First-principles data

* α-cristobalite SiO2(101) with 4.9 single silanols per nm², O atom (bonded to C and Al) of intact adsorbed Al(OiPr)3, coverage 0.61 per nm²: r²SCAN on r²SCAN+rVV10 geometries Bader charge of O (ground state) -1.41 e, Bader charge of O (with the core hole, counting its charge) -0.78 e, adsorbate's gain of Bader electrons with the core hole (which overstates the charge transfer) 0.07